Computed values

Task: estimate the PBEsol+DMFT result for LaFeSi2 in Cmcm.
Answer: largest long-lived d-shell local moment in the paramagnetic state 0.329 μB, largest instantaneous d-shell moment m_inst 1.719 μB and effective mass enhancement 1.313

Q: What does PBEsol+DMFT give for Pd4 Pt5 in I4/mmm?
A: The largest long-lived d-shell local moment in the paramagnetic state is 0.097 μB, the largest instantaneous d-shell moment m_inst is 0.760 μB and the effective mass enhancement is 1.073.

Task: estimate the PBEsol+DMFT result for Te substituting for Cr in C40 CrSi2 in P6222 (16.7% Te).
Answer: largest long-lived d-shell local moment in the paramagnetic state 0.230 μB and largest instantaneous d-shell moment m_inst 1.891 μB

Task: estimate the PBEsol+DMFT result for Ni replacing Al (12-fold site) in phi-Mn3Al10 (1 in 20).
Answer: largest long-lived d-shell local moment in the paramagnetic state 0.708 μB and largest instantaneous d-shell moment m_inst 2.047 μB

Task: estimate the PBEsol+DMFT result for Co4Ni in C2/m.
Answer: largest long-lived d-shell local moment in the paramagnetic state 0.737 μB, largest instantaneous d-shell moment m_inst 1.602 μB and effective mass enhancement 2.132

Q: What does PBEsol+DMFT give for Bi replacing Rh in F6 Mg1 Rh1 in R-3 (1 in 4)?
A: The largest long-lived d-shell local moment in the paramagnetic state is 0.922 μB and the largest instantaneous d-shell moment m_inst is 1.336 μB.

Task: estimate the PBEsol+DMFT result for Co replacing Cu in stannite Cu2CdSnSe4 (1 in 8).
Answer: largest long-lived d-shell local moment in the paramagnetic state 1.920 μB and largest instantaneous d-shell moment m_inst 1.986 μB

Q: What does PBEsol+DMFT give for a neutral vanadium-on-Ca antisite defect in Ca1 Ga4 V2 in I4/mmm (28-atom cell)?
A: The largest long-lived d-shell local moment in the paramagnetic state is 1.856 μB and the largest instantaneous d-shell moment m_inst is 2.649 μB.

Task: estimate the PBEsol+DMFT result for Ir substituting for Mn in Heusler MnCo2Si in Fm-3m (1 in 8).
Answer: largest long-lived d-shell local moment in the paramagnetic state 3.307 μB and largest instantaneous d-shell moment m_inst 3.508 μB

Q: What does PBEsol+DMFT give for Co replacing Li in Li1 Nb1 O2 in P63/mmc (1 in 8)?
A: The largest long-lived d-shell local moment in the paramagnetic state is 1.916 μB and the largest instantaneous d-shell moment m_inst is 1.952 μB.

Q: What does PBEsol+DMFT give for a neutral Si-on-Sc antisite defect in Mn1 Ru1 Sc1 Si2 in I-4m2 (25-atom cell)?
A: The largest long-lived d-shell local moment in the paramagnetic state is 2.581 μB and the largest instantaneous d-shell moment m_inst is 2.961 μB.

Q: What does PBEsol+DMFT give for the Co1 O4 V1 (001) surface in C2/m (5.9 Å film)?
A: The largest long-lived d-shell local moment in the paramagnetic state is 3.639 μB and the largest instantaneous d-shell moment m_inst is 3.684 μB.